At the HSE06 level, the (11-20) surface of Pb3Sn2Se4Te (space group R3m) (4.3 Å film) shows a calculated band gap of 1.81 eV. At the PBEsol level, Fe5PtPdNi3 (space group P4mm) shows an E_f of -0.04 eV/atom. According to vdW-DF3-opt1, the (11-20) surface of Mo4GaGeC2 (space group P-6m2) (7.7 Å film) has a DOS near EF (about ±0.2 eV) of 0.618 states/eV per atom. At the r2SCAN level, neutral Pd on the Fe site (Pd_Fe) in FePt6Pd (space group No. 123) (32-atom cell, chemical potentials of the pure elements) shows a defect formation enthalpy ΔHf of 1.19 eV. At the r2SCAN level, substitutional Br on the Cl site (Br_Cl) (6-fold site) in ordered Cs0.5Li0.5Cl (space group No. 129) (substituted fraction x = 1/16) shows a calculated maximum gap around the Fermi energy of 5.897 eV and a calculated E_LUMO − E_HOMO of 5.897 eV. At the HSE06 level, a neutral O interstitial in Rb4CuSi2O7 (space group P-1) (28-atom cell) shows a max. displacement of host atoms of 0.845 Å. At the r2SCAN level, a neutral Sc vacancy (4-fold site) in Sc5Se4 (space group I4/m) (27-atom cell, Sc-rich) shows a defect formation enthalpy ΔHf of 0.67 eV. At the r2SCAN level, the (10-10) SrMgPd2 surface (space group No. 166) (t_film = 7.8 Å) (remark: doubtful) shows a DOS near EF (about ±0.2 eV) of 0.511 states/eV per atom. At the BEEF-vdW level, substitutional Cr on the Ti site (Cr_Ti) in TiRh3 (space group No. 221) (substituted fraction x = 1/8) shows a DOS near EF (about ±0.4 eV) of 0.908 states/eV per atom. According to HISS, Rh substituting for Hf (15-fold site) in Hf5Si3 (space group P63/mcm) (1 in 20) has a DOS near EF (about ±0.4 eV) of 0.370 states/eV per atom. According to PBEsol, substitutional Ga on the In site (Ga_In) (site 1 of 4) in a sheet of ordered InSe0.75S0.25 (25% Ga doping) has an EA of 4.35 eV. According to PBEsol, a neutral Mg vacancy (site 1 of 4) in Mg9In2Al (space group P4/mmm) (48-atom cell) has a DOS near EF (about ±0.4 eV) of 0.419 states/eV per atom. According to HSE06, Cd2P2O7 (space group P-1) has a calculated maximum gap around the Fermi energy of 4.710 eV and a calculated E_LUMO − E_HOMO of 4.710 eV. At the EV93 level, SrAg2GeS4 (space group I222) shows a calculated band gap of 0.98 eV. As measured, SrAg2GeS4 (tetragonal) has a band gap of 1.73 eV. According to SevenNet-0 (machine-learned potential), substitutional Al on the Fe site (Al_Fe) (next to 8 Fe) in D03 Fe3Ge (substituted fraction x = 1/24) has a substitution energy of -0.14 eV. According to r2SCAN, ordered Pb3SnTe1.5S0.5Se2 (space group No. 8) has an average bond length from S to its 6 closest atoms of 3.062 Å and an average bond length from Te to its 6 closest atoms of 3.211 Å. At the WC level, RhPt2Ge4 (space group No. 12) shows a calculated band gap of 0.00 eV. According to PBEsol+SOC, the (10-10) surface of RuIr2Co2 (space group P-3m1) (4.6 Å film) has a DOS near EF (about ±0.2 eV) of 1.424 states/eV per atom, a maximum atom-resolved spin moment of 1.857 Bohr magnetons and a maximum absolute site-resolved orbital moment m_orb of 0.143 Bohr magnetons. According to HSE06, substitutional Zn on the In site (Zn_In) (7-fold site) in Au5In3 (space group No. 63) (substituted fraction x = 1/12) has a substitution energy of 0.06 eV. At the PET-OMAD-S (machine-learned potential) level, TaPt2Pd (space group No. 59) (remark: without LO-TO splitting) shows an ω_max(Γ) of 193 cm^-1. At the LDA level, the (010) InSb3Se6 surface (space group No. 11) (t_film = 4.1 Å) shows a calculated min. direct gap of 1.330 eV. According to HSE06, a neutral Si interstitial (Si_i) in Hf2ZrPd4Si4 (space group No. 12) (33-atom cell, chemical potentials of the pure elements) (remark: doubtful: it includes the strain energy of another functional's geometry) has a defect formation enthalpy ΔHf of 3.04 eV. At the optB86b-vdW level, substitutional vanadium on the Ti site (site 1 of 2) in hexagonal BaTiO3 (space group No. 194) (substituted fraction x = 1/6) shows a net spin magnetization integrated over the cell of 1 Bohr magnetons and a maximum atom-resolved spin moment of 0.843 Bohr magnetons. At the SOGGA level, neutral Al on the Sc site (Al_Sc) in Sc3Co2Al4 (space group No. 174) (27-atom cell, chemical potentials of the pure elements) (remark: doubtful: it includes the strain energy of another functional's geometry) shows a defect formation enthalpy ΔHf of 0.78 eV.